## amorphous SiO₂ surface with an OH density of 4.1 nm⁻², reaction O-[C4H12NSi]* + MoOCl4 → O-MoCl4(O[C4H12NSi])* at a full inhibitor layer of bis(dimethylamino)dimethylsilane (bound by SiMe2(NMe2)2 + H* → SiC4H12N* + C2H7N; 2.1 per nm²), less one molecule per cell,, 1.45 nm² periodic slab model
r2SCAN+rVV10 results
remark: not checked against measurements; one patch of a glass that a learned potential made; the adsorbed precursor is ionized, so this holds only at about one per cell; the reference layer relaxed to a lower form; the slab has a lower form
activation barrier from the adsorbed state: 2.30 eV

## amorphous InGaZnO₄ cooled from the melt at 270 K/ps, O atom (bonded to 1 In and 2 Ga; to 2 In and 2 Ga without the defect; 3.65 Å from the defect) at interstitial H (charge +1; as a hydroxyl; nearest metals Zn at 2.4 Å, In at 2.6 Å, Ga at 2.6 Å, In at 2.8 Å and In at 2.9 Å)
r2SCAN results
remark: not checked against measurements; a learned potential made the glass; without the cell's charged background, about 0.2 eV higher per unit of positive charge; with the core hole its sign may differ
initial-state O 1s binding energy relative to the average for oxygen in the defect-free film: 0.28 eV
initial-state contribution to the O 1s binding energy shift, referenced to the same atom with no defect present: 0.06 eV

## Cl adsorbed on clean Mo(100), coverage 2.5 nm⁻², in-plane supercell area: 0.79 nm2
r2SCAN+rVV10 results
remark: r2SCAN+rVV10's magnetism here may be an artefact; this method missed its lab check on level shifts
surface work function: 4.63 eV
work function change relative to the unmodified surface: 0.48 eV

## CaAl₂ (space group Fd-3m, No. 227), Al_Ca defect
r2SCAN results
defect relaxation volume (192-site supercell): -11.9 Å3
shortest defect–Al distance: 3.28 Å
Bader charge of the Al defect atom: 0.03 e

## bare Ru(0001) surface, I atom (bonded to Hf, and to 2 Ru of the surface; one of 2 alike) of intact adsorbed HfI4, surface coverage 0.99 nm⁻²
r2SCAN ΔSCF on r2SCAN+rVV10 geometries results
remark: its lab check passed, but had no case like this; partly dissociated, with a bond stretched by over 18%
iodine 3d5/2 electron binding energy below the Fermi level after calibration against a single experimental peak: 620.11 eV

## freestanding (100)-oriented HfO₂ thin film 6 cation layers thick, cut from the ferroelectric orthorhombic Pca2_1 phase, polar axis along c, 4 H₂O adsorbed on each surface per 25 Å² cell
r2SCAN on r2SCAN+rVV10 geometries results
remark: not checked against measurements; some molecules are loosely bound and turn easily; sensitive to the arrangement of H
absolute vacuum-level difference between the two surfaces: 0.01 eV

## β-Si₃N₄(0001) surface terminated with 6.0 NH₂ and 6.0 NH per nm², band of the symmetric C-H stretch of CH3 bonded to O (one mode per cell) at the reacting site after the step N-H* + Hf(MeCp)2Me(OMe) → N-Hf(MeCp)2(OMe)* + CH4, slab model with a cell area of 1.5 nm²
r2SCAN+rVV10 results
remark: not checked against measurements; the product may have lower forms
surface-normal component of the infrared intensity per cell: 4.6 km/mol

## Si (space group Fd-3m, No. 227), interstitial Al at the 30° Shockley partial, Burgers vector 1/6⟨112⟩, line along ⟨110⟩, glide plane (111), core structure: glide set, with its core atoms paired along the line, one defect per 15.4 Å of line
r2SCAN results
remark: this method missed its lab check
defect–dislocation interaction energy, attraction counted as positive, Fermi energy 0.14 eV above the valence band edge: 1.16 eV
defect–dislocation interaction energy, attraction counted as positive, Fermi energy 0.73 eV above the valence band edge: 1.29 eV